Calculated properties

formula; space group; case; method; electronic density of states near the Fermi level (within about 0.4 eV) [states/eV per atom]
BaAuIn2Ge; I4mm; neutral Au vacancy, 25-atom cell; BEEF-vdW; 0.398